First-principles data

At the r2SCAN+U+rVV10 level, monoclinic tungsten pentafluoride (C2/c) shows a highest lattice vibrational frequency of 740 1/cm, a centroid of the phonon DOS of 292 1/cm, a T_D derived from the average phonon frequency of 559 K, a maximum phonon gap of 40 1/cm, a vibrational zero-point energy of 54.2 meV per atom and a specific heat capacity at constant volume c_V (T = 298 K) of 0.437 J/g·K.
According to r²SCAN, BaRuIrO6 (P312) has a highest lattice vibrational frequency of 664 1/cm, a centroid of the phonon DOS of 350 1/cm, a T_D derived from the average phonon frequency of 672 K, a maximum phonon gap of 95 1/cm, a vibrational zero-point energy of 65.2 meV per atom and a specific heat capacity at constant volume c_V (T = 298 K) of 0.326 J/g·K.
According to r2SCAN+rVV10, trigonal As2S6SnTl2 (P-3) has a highest lattice vibrational frequency of 406 1/cm, a frequency of the highest longitudinal optical (LO) mode at the Γ point of 406 1/cm, a centroid of the phonon DOS of 172 1/cm, a T_D derived from the average phonon frequency of 329 K, a maximum phonon gap of 61 1/cm and a vibrational zero-point energy of 31.9 meV per atom.
According to r2SCAN+U, rhombohedral F6MoZn (R-3) has a highest lattice vibrational frequency of 672 1/cm, a frequency of the highest longitudinal optical (LO) mode at the Γ point of 664 1/cm, a centroid of the phonon DOS of 267 1/cm, a T_D derived from the average phonon frequency of 512 K, a maximum phonon gap of 0 1/cm and a vibrational zero-point energy of 49.6 meV per atom.
According to r2SCAN+U, manganese metagermanate ilmenite has a highest lattice vibrational frequency of 707 1/cm, a centroid of the phonon DOS of 380 1/cm, a T_D derived from the average phonon frequency of 729 K, a maximum phonon gap of 9 1/cm, a vibrational zero-point energy of 70.7 meV per atom and a specific heat capacity at constant volume c_V (T = 298 K) of 0.529 J/g·K. Experiment gives MnGeO3 (orthopyroxene (enstatite type), Pbca) a Debye temperature of 230 K (calorimetric, from heat capacity between 15.6 and 29 K).
At the r2SCAN+rVV10 level, C6H4CuN6O2 (P21/m) shows a highest lattice vibrational frequency of 3244 1/cm, a centroid of the phonon DOS of 925 1/cm, a T_D derived from the average phonon frequency of 1774 K, a maximum phonon gap of 1577 1/cm, a vibrational zero-point energy of 172.0 meV per atom and a specific heat capacity at constant volume c_V (T = 298 K) of 0.807 J/g·K.
According to r2SCAN+U, hexagonal Ni3O8Zn2 (P63mc) has a highest lattice vibrational frequency of 742 1/cm, a centroid of the phonon DOS of 420 1/cm, a T_D derived from the average phonon frequency of 807 K, a maximum phonon gap of 11 1/cm, a vibrational zero-point energy of 78.2 meV per atom and a specific heat capacity at constant volume c_V (T = 298 K) of 0.524 J/g·K.
At the r²SCAN level, trigonal CaCd2P2 (P-3m1) shows a highest lattice vibrational frequency of 309 1/cm, a frequency of the highest longitudinal optical (LO) mode at the Γ point of 309 1/cm, a centroid of the phonon DOS of 166 1/cm, a T_D derived from the average phonon frequency of 319 K, a maximum phonon gap of 17 1/cm and a vibrational zero-point energy of 31.0 meV per atom.
According to r2SCAN+rVV10, rhombohedral As2CaIn2 (R-3m) (remark: may be too low, without LO-TO splitting) has a highest lattice vibrational frequency of 231 1/cm.
According to r2SCAN+rVV10, tetragonal CuIn3Sb2Te2 (P-4m2) (remark: may be too low, without LO-TO splitting) has a highest lattice vibrational frequency of 194 1/cm.
At the r²SCAN level, orthorhombic Gd4GeO8 (Pnma) shows a highest lattice vibrational frequency of 769 1/cm, a centroid of the phonon DOS of 322 1/cm, a T_D derived from the average phonon frequency of 618 K, a maximum phonon gap of 73 1/cm, a vibrational zero-point energy of 59.9 meV per atom and a specific heat capacity at constant volume c_V (T = 298 K) of 0.311 J/g·K.
At the r²SCAN level, MgCu2-type Pt2Sr shows a highest lattice vibrational frequency of 190 1/cm, a centroid of the phonon DOS of 111 1/cm, a T_D derived from the average phonon frequency of 213 K, a maximum phonon gap of 0 1/cm, a vibrational zero-point energy of 20.7 meV per atom and a specific heat capacity at constant volume c_V (T = 298 K) of 0.153 J/g·K.
According to r²SCAN, tetragonal AgCuIn2S4 (I-4) has a highest lattice vibrational frequency of 340 1/cm, a frequency of the highest longitudinal optical (LO) mode at the Γ point of 340 1/cm, a centroid of the phonon DOS of 180 1/cm, a T_D derived from the average phonon frequency of 345 K, a maximum phonon gap of 69 1/cm and a vibrational zero-point energy of 33.5 meV per atom.
At the r²SCAN level, wolframite-type magnesium tungstate shows a highest lattice vibrational frequency of 929 1/cm, a frequency of the highest longitudinal optical (LO) mode at the Γ point of 924 1/cm, a centroid of the phonon DOS of 410 1/cm, a T_D derived from the average phonon frequency of 786 K, a maximum phonon gap of 0 1/cm and a vibrational zero-point energy of 76.2 meV per atom.
According to r2SCAN+rVV10, Rb2MoO2S2 (C2/c) has a highest lattice vibrational frequency of 912 1/cm, a frequency of the highest longitudinal optical (LO) mode at the Γ point of 912 1/cm, a centroid of the phonon DOS of 242 1/cm, a T_D derived from the average phonon frequency of 463 K, a maximum phonon gap of 350 1/cm and a vibrational zero-point energy of 44.9 meV per atom.
At the r2SCAN+U level, triclinic CaFeO8P2Sr (P-1) shows a highest lattice vibrational frequency of 1153 1/cm, a frequency of the highest longitudinal optical (LO) mode at the Γ point of 1153 1/cm, a centroid of the phonon DOS of 444 1/cm, a T_D derived from the average phonon frequency of 853 K, a maximum phonon gap of 284 1/cm and a vibrational zero-point energy of 82.7 meV per atom.
According to r²SCAN, tetragonal Mn3Pt (P-4m2) has a highest lattice vibrational frequency of 259 1/cm, a centroid of the phonon DOS of 165 1/cm, a T_D derived from the average phonon frequency of 317 K, a maximum phonon gap of 0 1/cm, a vibrational zero-point energy of 30.7 meV per atom and a specific heat capacity at constant volume c_V (T = 298 K) of 0.262 J/g·K.
At the r²SCAN level, monoclinic CuInSSe (Cc) (remark: may be too low, without LO-TO splitting) shows a highest lattice vibrational frequency of 311 1/cm.
At the r2SCAN+rVV10 level, Ag2FeSnSe4 (Pmn21) (remark: may be too low, without LO-TO splitting) shows a highest lattice vibrational frequency of 252 1/cm.
At the r²SCAN level, orthorhombic CrMgS4Ti (Imma) (remark: has imaginary modes; may be too low, without LO-TO splitting) shows a highest lattice vibrational frequency of 398 1/cm.
At the r2SCAN+rVV10 level, triclinic F8O2V2Zn (P-1) shows a highest lattice vibrational frequency of 1143 1/cm, a frequency of the highest longitudinal optical (LO) mode at the Γ point of 1142 1/cm, a centroid of the phonon DOS of 340 1/cm, a T_D derived from the average phonon frequency of 653 K, a maximum phonon gap of 376 1/cm and a vibrational zero-point energy of 63.3 meV per atom.
According to r²SCAN, orthorhombic Cu2F6Mg (Pnnm) has a highest lattice vibrational frequency of 616 1/cm, a frequency of the highest longitudinal optical (LO) mode at the Γ point of 616 1/cm, a centroid of the phonon DOS of 284 1/cm, a T_D derived from the average phonon frequency of 545 K, a maximum phonon gap of 0 1/cm and a vibrational zero-point energy of 52.9 meV per atom.
At the r2SCAN+rVV10 level, tetragonal AgAl2CuTe4 (I-4) shows a highest lattice vibrational frequency of 335 1/cm, a frequency of the highest longitudinal optical (LO) mode at the Γ point of 331 1/cm, a centroid of the phonon DOS of 152 1/cm, a T_D derived from the average phonon frequency of 292 K, a maximum phonon gap of 117 1/cm and a vibrational zero-point energy of 28.3 meV per atom.
According to r²SCAN, alpha-BiB3O6 (C2) has a highest lattice vibrational frequency of 1526 1/cm, a frequency of the highest longitudinal optical (LO) mode at the Γ point of 1526 1/cm, a centroid of the phonon DOS of 604 1/cm, a T_D derived from the average phonon frequency of 1158 K, a maximum phonon gap of 87 1/cm and a vibrational zero-point energy of 112.3 meV per atom.